Calculated properties

According to MACE-MPA-0 (machine-learned potential), Mg2Zn3Se5 (R3m) has a min. optical phonon freq. at Γ (imag. as negative) of 35.30 cm-1.
At the PET-OMAD-S (machine-learned potential) level, SnPbGe4S2Te4 (Cm) (+3% biaxial (001) strain at constant perpendicular cell length) shows a min. optical phonon freq. at Γ (imag. as negative) of 39.06 cm-1.
According to r²SCAN, rhombohedral Ca3SiO5 (R3m) (-2.4% biaxial strain in the (10-10) plane) has a min. optical phonon freq. at Γ (imag. as negative) of 43.97 cm-1.
According to PBEsol, HgBe5S3Se3 (P3m1) has a min. optical phonon freq. at Γ (imag. as negative) of 28.13 cm-1, an average high-frequency dielectric constant of 6.467 and an orientationally averaged refractive index in the long-wavelength limit of 2.543.
According to PBEsol, LaCoAl5 (P4/mmm) (3 GPa) has a min. optical phonon freq. at Γ (imag. as negative) of 147.9 cm-1.
According to r²SCAN+D3(BJ), gamma-InSe (strained +3.38% in shear between [1-100] and [11-20]) has a min. optical phonon freq. at Γ (imag. as negative) of 40.15 cm-1.
At the PET-OMAD-S (machine-learned potential) level, SrCaTi2N4 (P4mm) shows a min. optical phonon freq. at Γ (imag. as negative) of 123.2 cm-1.
At the r²SCAN level, Ti4Zn (I4/mmm) shows a min. optical phonon freq. at Γ (imag. as negative) of 123.5 cm-1.
According to LDA, RbKCaH4 (I4mm) has a min. optical phonon freq. at Γ (imag. as negative) of 69.23 cm-1.
According to SevenNet-0 (machine-learned potential), Ir5Ni (P4/mmm) (-1% biaxial strain in the (110) plane) has a min. optical phonon freq. at Γ (imag. as negative) of 43.88 cm-1.
At the r²SCAN level, Ge3Si11 (R3m) (uniaxial strain ∥ [1-100]: +1.6%) shows a min. optical phonon freq. at Γ (imag. as negative) of 55.70 cm-1.
According to PET-MAD-S 1.6 (machine-learned potential), cubic perovskite CsMgCl3 has a min. optical phonon freq. at Γ (imag. as negative) of 90.70 cm-1.
At the PBEsol level, Mg3ZnSe4 (P4/mmm) shows a min. optical phonon freq. at Γ (imag. as negative) of -31.21 cm-1.
According to HSE06, NiAuBi2 (P-3m1) (remark: doubtful: differences from other cells or methods may come from unequal k-meshes, smearings or other settings) has a min. optical phonon freq. at Γ (imag. as negative) of 76.37 cm-1.
According to PET-OMAD-S (machine-learned potential), In4GaP3Sb2 (R3m) (+1.6% biaxial strain in the (11-20) plane) has a min. optical phonon freq. at Γ (imag. as negative) of 19.27 cm-1.
According to PET-OMat-S (machine-learned potential), Nb2N (R-3m) has a min. optical phonon freq. at Γ (imag. as negative) of 142.1 cm-1.